Q: What does r²SCAN ΔSCF on r²SCAN+rVV10 geometries give for an O atom (bonded to H and C) of intact adsorbed EtCOOH on Al2O3(0001) (α phase, clean surface) (coverage 0.73 per nm²) (remark: not checked against measurements; at best metastable, as a reacted form is lower)?
A: The initial-state part of the O 1s shift (relative to O bonded to H and C in gaseous EtCOOH) is 1.96 eV.

Q: What does r²SCAN+rVV10//rev-vdW-DF2 give for conversion of the ring substituent C(CH2)(CH3) to C(CH)(CH3) in adsorbed cyclo[C(C(CH2)(CH3))CHCHC(CH2)CHCH], with release of H* onto Ru(0001) (remark: not checked against measurements)?
A: The ΔE_rxn (species adsorbed separately) is -0.25 eV.

Q: What does ωB97M-V/SMD//B3LYP-D4 give for the oxidative attack of aqueous HO2⁻ on the Ge–Si bond of the GeH(SiH3)F–SiH3 cluster model of SiGe (3 further explicit waters, etchant at 1 mol/L, multistep oxidation) (remark: this method missed its lab check)?
A: The complexation free energy at 25 °C (reactant complex minus separated reactants) is 11.0 kJ/mol, the free energy of intermediate 1 (adduct) at 25 °C with respect to the separated reactants is 14.9 kJ/mol, the Gibbs energy of the second intermediate relative to the separated reactants (with the bond whole, 25 °C) is 3.9 kJ/mol, the Gibbs energy of the third transition state relative to the separated reactants (Ge-O forms, Ge-Si breaks, O-O breaks and H transfer, 25 °C) is 22.9 kJ/mol and the Gibbs free energy of the product complex relative to the separated reactants at 25 °C is -466.4 kJ/mol.

Task: estimate the RPBE result for silicon nitride (Si3N4) in P63/m, #176 (β-Si3N4-type structure, in uniaxial strain normal to (0001), lateral lattice held).
Answer: true stress at 1.2% elongation 5.92 GPa, true stress at 3% elongation 13.9 GPa, true stress at 6% elongation 25.5 GPa, true stress at 9% elongation 34.7 GPa, true stress at 12% elongation 41.8 GPa and true stress at 15% elongation 47.0 GPa

Q: What does rev-vdW-DF2 on r²SCAN+rVV10 geometries give for the reaction Si-O + HF → Si-F + H-O of one molecule with one Si-O bond in a-SiO2 (at one 1.62 Å bond picked for a low transition state, with the attacked Si bonded to 4 O, and the leaving O to 2 Si at an angle of 128° to the bond) (remark: the same calculation in r2SCAN+rVV10 missed its lab check on reaction energies; a learned potential made the glass)?
A: The ΔrE relative to the infinitely separated molecule and glass, negative if exoergic is -0.28 eV.

Q: What does r²SCAN give for an O atom (bonded to 3 Ga; 2.93 Å from the defect) at an O vacancy (charge 0; the missing O was bonded to 1 In and 2 Ga; nearest metals Ga at 1.4 Å, In at 1.7 Å, Ga at 2.9 Å, Zn at 3.3 Å and Ga at 3.4 Å) in amorphous In-Ga-Zn oxide (In:Ga:Zn = 1:2:1) (remark: such values missed their lab check; a learned potential made the glass)?
A: The ¹⁷O quadrupolar coupling constant C_Q is 3.60 MHz and the EFG asymmetry parameter η is 0.58.

Q: What does r²SCAN+rVV10 give for the reaction B (adatom) + Si (top layer) → B (top layer) + Si (adatom) (an adatom's exchange into the top layer) on clean Si0.75Ge0.25(001)-2×1, strained to the lattice of Si (−1.0%) (2.36 nm² cell) (remark: not checked against measurements; one random arrangement of the alloy)?
A: The ΔE‡ is 1.05 eV and the activation energy for the back reaction is 1.34 eV.

Task: estimate the r²SCAN result for hexagonal AlN (layered, basal planes fixed flat) with site occupancies of 2.08% Mg (cation) and 2.08% O (anion) (stress-free, one quasi-random Al47MgN47O cell) (remark: the same calculation in HSE06 missed its lab check).
Answer: calculated band gap (counting any defect levels) 3.97 eV

Task: estimate the HSE06 + Boltzmann transport with a constant mean free path result for molybdenum diarsenide (MoAs2) in C2/m, #12 (r2SCAN structure, axes b < c < a) (remark: the same calculation in r2SCAN missed its lab check; a component's sign depends on the scattering that is assumed; so anisotropic that a polycrystal's value can lie far from the mean).
Answer: ordinary RH at 295 K (low-field limit, directional average, negative if electron-like) 1.50 ×10⁻¹⁰ m³/C

Q: What does ωB97M-V//ωB97X-D3(BJ) give for the gas-phase dissociative electron attachment e⁻ + BMe2(OCH2CF3) → BMe(OCH2CF3)⁻ + CH3 (remark: not checked against measurements)?
A: The Eth (thermochemical, 0 K) is 3.89 eV.

Q: What does r²SCAN+rVV10 give for XeF2 on a single free h-BN sheet (coverage 0.74 per nm², intact) (remark: not checked against measurements; at best metastable, as a reacted form is lower in r2SCAN+rVV10)?
A: The E_ads (negative for stable adsorption) is -0.27 eV.

Q: What does PBE0-D3(BJ)/SMD//B3LYP-D4 give for the aqueous cleavage of the Si-O bond of Si(OH)2-O in the ring Si(OH)2O(Si(OH)2O)2 (a cluster model of strained SiO2) by acid hydrolysis with H3O⁺ (3 further explicit waters, etchant at 1 mol/L, associative path) (remark: this method missed its lab check; probably too high, as the hydronium must stay beside the bond)?
A: The complexation free energy at 25 °C (reactant complex minus separated reactants) is 14.8 kJ/mol, the Gibbs free energy of the first transition state (Si-O bond formation) relative to the separated reactants at 25 °C is 72.7 kJ/mol, the free energy of intermediate 1 (adduct) at 25 °C with respect to the separated reactants is 62.2 kJ/mol, the free energy of the hydrogen-transfer transition state TS2 with respect to the isolated reactants at 25 °C is 84.2 kJ/mol, the relative free energy at 25 °C of the adduct formed as the second intermediate, with the sum of the isolated reactants set to zero is 87.1 kJ/mol and the free energy of the third transition state (Si-O bond breaking with hydrogen transfer) with respect to the isolated reactants at 25 °C is 91.4 kJ/mol.

Task: estimate the r²SCAN+rVV10 result for the etch step HCl(g) → Cl (on 1 Ir) + H (on 1 O) (HCl splitting its H-Cl bond, starting over Ir and O) on clean IrO2(110) surface (1.20 nm² cell).
Answer: zero-point energy correction to the reaction energy, from separated reactants to product 0.19 eV

Task: estimate the HISS result for a 2Si+1Ga-backed N dangling-bond trap near Si3N4 on polar-face Al0.25Ga0.75N (1.4 Å into the amorphous Si3N4 from interface 1, the metal face, (0001), of Al0.25Ga0.75N against Si3N4) (remark: one site in one model; shallow levels aren't counted).
Answer: charge state with minimum formation energy at the Al0.25Ga0.75N VBM 0.00 e and stable charge state at the CBM of Al0.25Ga0.75N -1 e

Task: estimate the RPBE on rescaled rev-vdW-DF2 geometries result for In substituting for one Al atom at a depth of 2.4 Å in Al(111) (remark: the same calculation in rev-vdW-DF2 missed its lab check on pure metals).
Answer: ΔE for host + InH3(g) → host with In in place of one Al + 3/2 H2(g) + Al(s) -0.95 eV and solute segregation energy (zero at the corresponding site 4.7 Å deep, negative where this site is more stable) -0.04 eV

Task: estimate the rev-vdW-DF2 on r²SCAN+rVV10 geometries result for the reaction Si-H + HF → Si-F + H2 of one molecule with one Si-H bond in silicon-rich amorphous SiN:H containing 13 at.% hydrogen (modeled as Si52N56H16) (lowest found in a search over such bonds) (remark: barely checked against measurements; the glass is a bond-switching model; probably about 0.2 eV too low, to judge by coupled cluster on molecules).
Answer: saddle-point energy (isolated molecule + pristine glass taken as zero) 0.54 eV

Task: estimate the PW6B95-D3(BJ)//ωB97X-D3(BJ) result for gaseous Ni(CH3O)(acac) (acac: acetylacetonate) (remark: the singlet is spin-contaminated, so the true gap may be twice this).
Answer: relative energy of the singlet (triplet taken as zero) 30.4 kJ/mol

Q: What does BEEF-vdW on rescaled rev-vdW-DF2 geometries give for P in place of one Si atom 5.1 Å below the Si-terminated C49-TiSi2(021) surface (axes a < c < b) (remark: the same calculation in rev-vdW-DF2 missed its lab check on pure metals; the real surface would probably be partly covered by its own adatoms)?
A: The ΔE for host + PH3(g) → host with P in place of one Si + 3/2 H2(g) + Si(s) is -0.22 eV.

Task: estimate the PBEsol result for Σ3 (111)[1-10] symmetric tilt grain boundary in fcc Au (remark: not checked against measurements).
Answer: work of separation 1.99 J m-2

Task: estimate the r²SCAN-D4/SMD//B3LYP-D4 with 12 explicit outer waters result for the reaction [Co(H2O)6]²⁺ + SO4²⁻ ⇌ [Co(SO4)(H2O)5] + H2O in aqueous solution (ligand, in any protonation state: sulfate) (remark: the same calculation in ωB97M-V/SMD missed its lab check; the method's mean absolute error on like measurements is 1.9 log units).
Answer: log10 of the complex formation constant at 25 °C 6.0

Q: What does HSE06 on r²SCAN geometries give for an O atom (bonded to 3 In and 1 Zn; 3.00 Å from the defect) at an O vacancy (charge 0; the missing O was bonded to 3 In and 1 Zn; nearest metals In at 1.8 Å, Zn at 1.8 Å, In at 2.2 Å, In at 2.9 Å and Zn at 3.7 Å) in amorphous In-Ga-Zn oxide (In:Ga:Zn = 1:1:2) (remark: such values missed their lab check; a learned potential made the glass)?
A: The ¹⁷O quadrupolar coupling constant C_Q is -1.88 MHz.

Q: What does HSE06 on r²SCAN+rVV10 geometries give for Ca:HfO2 in the antipolar Pbca phase, 3.12 cation% Ca, with compensating V_O on 1.56% of O sites (clamped to the polar phase's (111) plane at -2% biaxial strain, in its own lowest orientation, one quasi-random Hf31CaO63 cell) (remark: not checked against measurements)?
A: The shift of the highest occupied level from its position in the polar Pca2_1 film, using anion alignment is -0.11 eV and the CBM position referenced to the CBM of the polar Pca21 film, using anion alignment is 0.09 eV.

Task: estimate the DD-r²SCAN result for an O_i center in monoclinic hafnia in P21/c, #14 (net spin 0 μB at charge +2 and 1 μB at charge +1) (remark: a lower electronic state was found; the host also self-traps holes; such barriers missed their lab check, and real ones can be far lower).
Answer: hole capture barrier Eb (classical, CCD, initial charge state q = +1) 0.12 eV

Task: estimate the r²SCAN+rVV10//rev-vdW-DF2 result for SiH3SiH2 adsorbed on Mo(110) precovered with 8.0 O per nm² (1.12 nm² cell) (remark: the same calculation in rev-vdW-DF2 missed its lab check on clean surfaces; the layer rearranges into a higher form than its reference, and a lower one may exist; an adsorbate has partly split).
Answer: reaction energy of formation from gaseous SiH4 and gaseous H2 -2.34 eV and adsorption energy difference from the bare surface (positive if weaker) 0.14 eV

Q: What does transition-state theory on PBE0-D3(BJ) give for the gas-phase reaction Zr(OMe)4 + H2O → Zr(OH)(OMe)3 + MeOH (remark: not checked against measurements; the saddle lies below the separated products; the reactants first form a complex; the barrier from the reactants' complex may be much higher)?
A: The log10 of the reaction frequency per molecule (s⁻¹) in 100 Pa of co-reactant at 200 °C is 3.9, the log10 of the reaction frequency per molecule (s⁻¹) in 100 Pa of co-reactant at 300 °C is 3.8 and the log10 of the reaction frequency per molecule (s⁻¹) in 100 Pa of co-reactant at 400 °C is 3.8.

Task: estimate the ωB97M-V/SMD//B3LYP-D4 result for the second transition state of Si-Ge bond rupture in the wet etching of SiGe by aqueous HF2⁻ (cluster model Si(GeH3)(OH)2-GeH3) (3 further explicit waters, etchant at 1 mol/L, associative path; at this point: Si-Ge breaks).
Answer: Wiberg bond index of the Si–Ge bond to the leaving group 0.33, IAO charge on the central Si atom 1.48 e and IAO charge on the leaving Ge -0.28 e

Task: estimate the HSE06 on r²SCAN geometries result for an O atom (bonded to 3 In and 1 Zn; 3.73 Å from the defect) at an O vacancy holding one H (charge +1; as H on metal; the missing O was bonded to 3 In; nearest metals In at 2.0 Å, In at 2.1 Å, In at 2.8 Å, In at 3.3 Å and In at 3.7 Å) in a-InZnO (In:Zn = 2:1) (remark: such values missed their lab check; a learned potential made the glass).
Answer: ¹⁷O quadrupolar coupling constant C_Q 2.79 MHz

Q: What does r²SCAN+rVV10 give for the reaction Si-O + H2O → Si-OH + H-O of one molecule with one Si-O bond in Si28B6P4O75 model of BPSG with three B and two P for every 14 Si (lowest found in a search over such bonds) (remark: barely checked against measurements; the glass is a bond-switching model; probably about 0.2 eV too low, to judge by coupled cluster on molecules; the molecule may have easier ways to react)?
A: The saddle-point energy (isolated molecule + pristine glass taken as zero) is 0.32 eV.

Task: estimate the PBE0-D3(BJ)/SMD//B3LYP-D4 with 12 explicit outer waters result for the aqueous equilibrium [La(OH)2(H2O)6]⁺ ⇌ [La(OH)3(H2O)5] + H⁺ (remark: the same calculation in ωB97M-V/SMD missed its lab check; the method's mean absolute error on like measurements is 2.2 log units).
Answer: pKa (25 °C) 10.8

Task: estimate the detailed balance with unit sticking on RPBE//rev-vdW-DF2 result for HCHO/RuAl(100) (Al-terminated) (remark: the same calculation in rev-vdW-DF2 missed its lab check on binding energies).
Answer: log10 of the desorption rate constant in s⁻¹ at 200 °C 2.4, log10 of the desorption rate constant in s⁻¹ at 300 °C 4.9 and log10 of the desorption rate constant in s⁻¹ at 400 °C 6.6

Task: estimate the r²SCAN result for a Pd_Ge center in ordered Ge0.25Si0.75 in P-4m2, #115 (an ordered alloy) (remark: may be far off, from a poor partition).
Answer: Bader charge of the Pd atom in charge state +1 -0.97 e, Bader charge of the Pd atom in charge state 0 -1.02 e and Bader charge of the Pd atom in charge state -1 -1.07 e

Q: What does binary-encounter-Bethe (BEB) theory on Hartree-Fock orbitals with an ωB97M-V threshold give for gaseous Ga(O2CH) (name: (formato)gallium) (remark: not checked against measurements)?
A: The Maxwellian-averaged ionization rate coefficient at an electron temperature of 2 eV is 1.9e-16 m³/s, the Maxwellian-averaged ionization rate coefficient at an electron temperature of 3 eV is 1.4e-15 m³/s, the Maxwellian-averaged ionization rate coefficient at an electron temperature of 5 eV is 8.8e-15 m³/s and the Maxwellian-averaged ionization rate coefficient at an electron temperature of 10 eV is 4.6e-14 m³/s.